Computed values

At the CHGNet 0.3.0 (machine-learned potential) level, F3 Na1 Zn1 [Pnma] (biaxially strained by +1.5% in the (001) plane) shows an energy relative to the unstrained cell of 1.923 meV/atom and a mean in-plane stress, positive in tension of 1.635 GPa. According to PET-OMAD-S (machine-learned potential), As5 Nb6 P1 [C2] (biaxially strained by +2% in the (001) plane) has an energy relative to the unstrained cell of 13.71 meV/atom and a mean in-plane stress, positive in tension of 6.281 GPa. According to DFT-PBEsol, Nb5 Si3 [P6₃/mcm] ((11-20)-plane biaxial strain: -3%, cell clamped out of plane) has an energy relative to the unstrained cell of 44.62 meV/atom and a mean in-plane stress, positive in tension of -15.75 GPa. According to SevenNet-l3i5 (machine-learned potential), Ca6 Mg1 Tl1 [R-3m] (biaxially strained by +3% in the (0001) plane) has an energy relative to the unstrained cell of 7.602 meV/atom and a mean in-plane stress, positive in tension of 1.131 GPa. According to CHGNet 0.3.0 (machine-learned potential), Al2 As1 Ga2 N3 [P3m1] (+2% [11-20] uniaxial strain, lateral dimensions fixed) (remark: doubtful: it relaxed to a cell whose proportions differ from the given one's by over 8%) has an energy relative to the unstrained cell of 2.656 meV/atom and a uniaxial stress, positive in tension of 3.270 GPa. According to MACE-MPA-0 (machine-learned potential), Co1 Ni3 [I4/mmm] (+3% [001] uniaxial strain) has an energy relative to the unstrained cell of 6.195 meV/atom and a uniaxial stress, positive in tension of 6.223 GPa. At the PET-OMat-S (machine-learned potential) level, ordered AgLiTa₁.₅Nb₀.₅O₆ [R3] (biaxially strained by +1.6% in the (0001) plane) shows an energy relative to the unstrained cell of 3.564 meV/atom and a mean in-plane stress, positive in tension of 2.913 GPa. According to DFT-PBEsol, ScCdInO4 [R3m] (+0.8% biaxial strain in the (0001) plane) has an energy relative to the unstrained cell of 1.286 meV/atom and a mean in-plane stress, positive in tension of 2.071 GPa.